* TaSn2SSe5 in Cm, neutral lithium interstitial defect (Li_i), calculated in a cell of 27 atoms: r2SCAN+rVV10 average DOS within approximately ±0.4 eV of the Fermi level 0.275 states/eV per atom
* cupric oxide in P4_2/mmc, gold-on-copper substitution (AuCu), site fraction 1/16: r²SCAN average DOS within approximately ±0.4 eV of the Fermi level 0.556 states/eV per atom
* TiAu2 in I4/mmm, molybdenum-on-gold substitution (MoAu), site fraction 1/18: vdW-DF2 average DOS within approximately ±0.4 eV of the Fermi level 0.666 states/eV per atom, DOS spin polarization near EF 9.44 %, net spin magnetic moment per cell 1.614 μB, maximum spin magnetic moment on a single atom 0.501 μB
* Co5Pt2Pd in I4/mmm, iron-on-cobalt substitution (FeCo) (next to 6 Co, 2 Pd and 4 Pt), site fraction 1/20: r2SCAN+rVV10 average DOS within approximately ±0.4 eV of the Fermi level 0.812 states/eV per atom, DOS spin polarization near EF -68.05 %, maximum spin magnetic moment on a single atom 3.300 μB
* Co3Si in P63/mmc, As substituting for Co, 1 in 18: HSE average DOS within approximately ±0.4 eV of the Fermi level 0.416 states/eV per atom
* Nb3Rh in Pm-3n: HISS average DOS within approximately ±0.4 eV of the Fermi level 0.464 states/eV per atom
* ZrWN2 in P-6m2: HSE12s average DOS within approximately ±0.4 eV of the Fermi level 0.314 states/eV per atom
* Ti3Zn3N in Fd-3m, hafnium-on-titanium substitution (HfTi), site fraction 1/12: optB88-vdW average DOS within approximately ±0.4 eV of the Fermi level 0.741 states/eV per atom
* Ti2Si3Nb2C7 in Cm, molybdenum-on-niobium substitution (MoNb) (site 2 of 2), site fraction 1/6: HSE average DOS within approximately ±0.4 eV of the Fermi level 0.230 states/eV per atom
* HfZr6C2N5 in Imm2: r²SCAN average DOS within approximately ±0.4 eV of the Fermi level 0.270 states/eV per atom
* Sr3Ni3Ga4 in R3m, neutral oxygen interstitial defect (O_i), calculated in a cell of 30 atoms: SCAN+rVV10 (remark: doubtful: the average over energy may be far from the value at the Fermi level itself, and can even change the other way) average DOS within approximately ±0.4 eV of the Fermi level 0.456 states/eV per atom
* BaCaRh2Ge2 in P4mm: r²SCAN average DOS within approximately ±0.4 eV of the Fermi level 0.483 states/eV per atom
* L12 Pt3Ag in Pm-3m, silicon-on-silver substitution (SiAg), site fraction 1/8: r²SCAN average DOS within approximately ±0.4 eV of the Fermi level 0.792 states/eV per atom
* Ba3Cu4P4 in P-3m1, strontium-on-barium substitution (SrBa) (site 2 of 2), site fraction 1/9: GGA-PBEsol average DOS within approximately ±0.4 eV of the Fermi level 0.438 states/eV per atom
* protactinium diphosphide in P4/nmm: rMS-RPBEl average DOS within approximately ±0.4 eV of the Fermi level 0.677 states/eV per atom
* Ti4AlCNO in Imm2: GGA-PBEsol average DOS within approximately ±0.4 eV of the Fermi level 0.300 states/eV per atom, alloy formation enthalpy from the P-6m2 parent compounds Ti4AlC2O and Ti4AlN2O -26.02 meV per atom
* PdSbF6 in Fm-3m, neutral palladium self-interstitial (Pd_i), calculated in a cell of 32 atoms: r2SCAN+SOC average DOS within approximately ±0.4 eV of the Fermi level 0.742 states/eV per atom
* Ir3Si in I4/mcm, tin-on-iridium substitution (SnIr) (12-fold site), site fraction 1/24: vdW-DF-cx average DOS within approximately ±0.4 eV of the Fermi level 0.517 states/eV per atom
* Zr5FeSb3 in P63/mcm, Co substituting for Fe, 1 in 4: HSE average DOS within approximately ±0.4 eV of the Fermi level 0.491 states/eV per atom, DOS spin polarization near EF 5.83 %, maximum spin magnetic moment on a single atom 2.852 μB
* TiMoNi4Si9 in Cm, neutral Ni vacancy (site 4 of 4), 45-atom cell: HISS average DOS within approximately ±0.4 eV of the Fermi level 0.291 states/eV per atom
* PdCu5Zn6 in Cmmm, neutral zinc-site vacancy (VZn) (next to 6 Cu, 2 Pd and 4 Zn), calculated in a cell of 36 atoms: r²SCAN average DOS within approximately ±0.4 eV of the Fermi level 0.285 states/eV per atom
* CaMg2Cu4 in I4/mmm, neutral Ca vacancy, 28-atom cell: r²SCAN average DOS within approximately ±0.4 eV of the Fermi level 0.344 states/eV per atom
* ZrVB4 in P6/mmm: optB88-vdW average DOS within approximately ±0.4 eV of the Fermi level 0.347 states/eV per atom
* Mg3RhAg2 in P4/mmm, In substituting for Mg (13-fold site), 1 in 12: r2SCAN+rVV10 average DOS within approximately ±0.4 eV of the Fermi level 0.272 states/eV per atom
* ScPd9Ag2 in P4/mmm: HSE12s average DOS within approximately ±0.4 eV of the Fermi level 0.561 states/eV per atom
* CuZn2Al in I4/mmm: HSE12s average DOS within approximately ±0.4 eV of the Fermi level 0.269 states/eV per atom
* Rh10GeAs4 in C2/m, Ag substituting for Rh (site 4 of 5), 1 in 30: MS-B86bl average DOS within approximately ±0.4 eV of the Fermi level 0.386 states/eV per atom
* RuRhAlSi in F-43m, neutral aluminum antisite on the silicon site (AlSi), calculated in a cell of 32 atoms: HISS average DOS within approximately ±0.4 eV of the Fermi level 0.131 states/eV per atom
* AgCuO2 in P6_3/mmc: GGA-PBEsol average DOS within approximately ±0.4 eV of the Fermi level 0.598 states/eV per atom, DOS spin polarization near EF 14.04 %, maximum spin magnetic moment on a single atom 0.683 μB
* Ti2PtPdGa2 in P-6m2: SCAN+rVV10 average DOS within approximately ±0.4 eV of the Fermi level 0.625 states/eV per atom
* Cu3BiS4 in I-42m, neutral bismuth-site vacancy (VBi), calculated in a cell of 32 atoms: AM05 average DOS within approximately ±0.4 eV of the Fermi level 0.697 states/eV per atom
* WTi2VO8 in Cmmm, nitrogen-on-oxygen substitution (N_O) (next to 2 Ti and 1 V), site fraction 1/16: r²SCAN (remark: not the ground state) average DOS within approximately ±0.4 eV of the Fermi level 0.265 states/eV per atom, DOS spin polarization near EF 54.57 %, net spin magnetic moment per cell 5 μB, maximum spin magnetic moment on a single atom 1.784 μB